Calculated properties

Ta (Im-3m) was studied in r²SCAN (remark: not checked against measurements), where its ρ₀ × λ, isotropic constant electron mean free path equals 4.33 ×10⁻¹⁶ Ω m².
antipolar orthorhombic (Pbca) ZrO2 with uncompensated vacancies on 4.69% of the O sites (stress-free, Zr32O61 cell) was studied in GGA-PBEsol (remark: not checked against measurements), where its ΔE relative to the polar Pca2_1 phase equals -15.9 meV per formula unit.
Within r2SCAN+rVV10, HCOOH/H(1 ML, fcc)/Ru(0001) (coverage 0.99 per nm², intact) (remark: not checked against measurements) is found to have a binding energy to the surface (negative if bound) of -0.30 eV.
OH⁻ formation from SnF(OH)₂ by gas-phase DEA with loss of neutral SnF(OH) was studied in B2GP-PLYP-D3(BJ)//ωB97X-D3(BJ) (remark: not checked against measurements), where its thermochemical threshold at 0 K equals -0.15 eV.
Within RPBE on rescaled PBEsol geometries, a freestanding 1.4-nm-thick (110)-oriented thin film of cubic CoAl (Pm-3m) (7 atomic layers) is found to have a DOS at EF of 0.482 states/(eV atom).
The reaction N-H* + AlEt3 → N-AlEt2* + C2H6 (first ligand exchange) on β-Si3N4(0001) with 6.0 NH2 and 6.0 NH per nm² (1.50 nm² cell) was studied in transition-state theory on ωB97M-V//r2SCAN+rVV10 with a CCSD(T) cluster correction (remark: r2SCAN+rVV10 missed its lab check on barriers), where its log10 k_ads→TS (k in s⁻¹) at 100 °C equals -4.4, its log10 k_ads→TS (k in s⁻¹) at 200 °C equals -0.8, its log10 k_ads→TS (k in s⁻¹) at 300 °C equals 1.6 and its log10 k_ads→TS (k in s⁻¹) at 400 °C equals 3.2.
Within transition-state theory on RPBE with r2SCAN+rVV10's prefactor, a single Ru adatom on W(110)-(2×1)-O with 0.5 ML of O in threefold hollow sites (remark: the same calculation in r2SCAN+rVV10 missed its lab check on barriers; the search for paths was incomplete; the adatom is metastable, as it's lower once it enters or rearranges the surface) is found to have a hopping rate per path in the easiest direction at 25 °C of 3.2e-05 s⁻¹, a hopping rate per path in the easiest direction at 100 °C of 0.089 s⁻¹, a hopping rate per path in the easiest direction at 250 °C of 750 s⁻¹ and a hopping rate per path in the easiest direction at 400 °C of 110000 s⁻¹.
Within transition-state theory on HSE06-D3(BJ)//r2SCAN+rVV10, the reaction N-H* + Ru(dmbd)(CO)3 → N-Ru(CO)3(dmbd·H)* (Ru(dmbd)(CO)3 = tricarbonyl(2,3-dimethylbutadiene)ruthenium) on AlN(0001) with three NH₂ and one NH₃ per four surface Al atoms (1.00 nm² cell, gas at 10 Pa) (remark: r2SCAN+rVV10 missed its lab check on sticking probabilities; the polar slab has an unscreened field; with estimated vibrations) is found to have a log10 of the first-order rate constant for reaction of the adsorbed species, in s⁻¹, at 250 °C of -11.5.